DFT results

Task: estimate the HSE06 result for the (V(Si)–Zr(Si)) defect complex in low quartz (silica) (charge -1, spin 1/2, about C1 symmetry, nucleus: O with 1 O at 1.32 Å and 1 Si at 1.71 Å, 1.32 Å from the atom with the most spin).
Answer: PAW-sphere p spin population of the atom 0.243 electrons

Q: What does HSE06//r2SCAN+rVV10 give for a single Ge adatom on Si(111), with one H on each top Si atom (remark: the same calculation in r2SCAN+rVV10 missed its lab check on barriers; it has partly or wholly broken a bond of the surface)?
A: The ΔE_hop, easy direction is 1.138 eV.

Q: What does r2SCAN+rVV10 give for the etch step CH2F2(g) → CH2F (on 1 Hf and 1 O) + F (on 1 Hf) (CH2F2 breaking its C-F bond) on bare amorphous HfO2 (1.19 nm² cell) (remark: one patch of a glass that a learned potential made)?
A: The fluorine-carbon distance in the transition-state geometry, for the bond that breaks is 1.88 Å and the ν_imag of the transition state (lower bound) is 355 cm-1.

Q: What does HSE06 give for the self-trapped-hole peroxide state (q = +2) in low-density amorphous InGaZnO4 (ρ = 5.53 g/cm³) (on atoms within a few Å of an O site at the top of the valence band, originally bonded to Zn at 1.89 Å, Zn at 1.91 Å, In at 2.13 Å, Fermi level at the conduction band minimum, against the perfect film) (remark: a learned potential made the glass; not checked against measurements, and a related check on crystals missed; one site in one model)?
A: The defect formation energy E^f[X^q] for q = +2 is 3.58 eV.